Calculated properties

- one Ni atom on free-standing monolayer 1H-MoS2 with O in place of both S atoms of one column: rev-vdW-DF2 on r2SCAN+rVV10 geometries (remark: not checked against measurements; assumes that the spin changes freely) barrier to pass through the sheet from where it lands 3.59 eV
- W adatom on suspended single-layer 1H-MoS2 with a single Re_Mo substitution: rev-vdW-DF2 on r2SCAN+rVV10 geometries (remark: not checked against measurements; a trap on the path costs more to leave) barrier to pass through the sheet from where it lands 2.57 eV
- lone Cs atom on a free-standing graphene membrane with a divacancy, 4 of its perimeter carbon atoms being replaced by N: rev-vdW-DF2 on r2SCAN+rVV10 geometries (remark: not checked against measurements) barrier to pass through the sheet from where it lands 7.70 eV
- Pt adatom on a free-standing 1H-NbS2 monolayer with a V_S2 column vacancy (top and bottom S of the same column missing): RPBE on rev-vdW-DF2 geometries (remark: not checked against measurements; leaving the opening costs more) barrier to pass through the sheet from where it lands 1.36 eV
- one Sb atom on free-standing monolayer 1H-MoTe2 with O in place of one Te of the upper face: RPBE on r2SCAN+rVV10 geometries (remark: not checked against measurements; assumes that the spin changes freely) barrier to pass through the sheet from where it lands (from above) 2.55 eV, barrier to pass through the sheet from where it lands (from below) 2.57 eV
- one In atom on free-standing monolayer 1H-MoSe2 with a vacancy of one Mo and three of its Se neighbours (cut from the upper face): RPBE on r2SCAN+rVV10 geometries (remark: not checked against measurements; leaving the opening costs more) barrier to pass through the sheet from where it lands (from above) 0.45 eV, barrier to pass through the sheet from where it lands (from below) 0.39 eV, barrier to pass through the sheet from its deepest site 0.43 eV
- one Sr adatom on free-standing monolayer h-BN with a tetravacancy (one N and its three neighbours removed) with O substituted at all 6 rim sites: r2SCAN+rVV10 (remark: not checked against measurements; the atom falls into the opening, which then holds it; leaving the opening costs more) barrier to pass through the sheet from where it lands 0.00 eV
- one Sc adatom on free-standing graphene with a H-saturated four-atom hole (one C and its three neighbours removed), one H per each of 6 edge atoms: HSE06+rVV10 on r2SCAN+rVV10 geometries (remark: not checked against measurements; leaving the opening costs more) barrier to pass through the sheet from where it lands 0.21 eV
- one Co atom on free-standing pristine monolayer 1H-WSe2, at 2% biaxial tension: HSE06+rVV10 on r2SCAN+rVV10 geometries (remark: not checked against measurements; a trap on the path costs more to leave) barrier to pass through the sheet from where it lands 0.83 eV
- one Y atom on free-standing monolayer 1H-MoS2 with one S vacancy in the upper face: r2SCAN+rVV10 (remark: not checked against measurements) barrier to pass through the sheet from where it lands (from above) 7.01 eV, barrier to pass through the sheet from where it lands (from below) 4.63 eV
- isolated H atom on unsupported monolayer WS2 (1H phase) with one upper-surface S vacancy: r2SCAN+rVV10 (remark: r2SCAN+rVV10 missed the one such barrier measured) barrier to pass through the sheet from where it lands (from above) 2.34 eV, barrier to pass through the sheet from where it lands (from below) 0.78 eV, energy relative to the free atom (at the transition state for passing through) -0.16 eV, energy relative to ½ H2 (at the transition state for passing through) 2.17 eV
- isolated Ni atom on substrate-free 1H-MoSe2 single layer with two side-by-side through-thickness Se divacancies: rev-vdW-DF2 on r2SCAN+rVV10 geometries (remark: not checked against measurements; leaving the opening costs more) barrier to pass through the sheet from where it lands 0.33 eV